Computed values

According to r2SCAN, Ca2BeZn3P4 (space group C2/m) has a bulk modulus B0 of 77 GPa. At the r2SCAN+U+rVV10 level, CuSi2O5 (space group P-1) (remark: the magnetic order is undecided) shows a largest atom-resolved magnetic moment of 0.72 μ_B, a magnetisation μ0M of 0.10 T and an energy by which FM order is favored over the best competing order of 0.0 meV per magnetic atom. According to r2SCAN+rVV10, NiHf4Te3 (space group P4/nmm) has a volume per atom of 23 Å³ per atom. According to a learned potential, on slabs that it relaxed and DFT didn't, Ti13S14 (space group Pm) has a mean surface energy γ of the equilibrium morphology (slabs relaxed by ML force field, not by DFT) of 0.93 J m⁻², a fractional contribution of the dominant facet family to the Wulff surface area, using MLFF-relaxed rather than DFT-relaxed slabs of 62 %, a Wulff shape flatness (MLIP-relaxed slabs, no DFT relaxation) of 3.1, a Wulff shape elongation (MLIP-relaxed slabs, no DFT relaxation) of 1.11 and a sphericity of the equilibrium crystal shape from slabs relaxed with a machine-learning potential rather than DFT of 0.72.